Simulation summary

We ran r²SCAN+rVV10 on Cr$_2$Se$_3$S (P3m1, No. 156) and found that its bulk modulus B$_0$ is 39 GPa.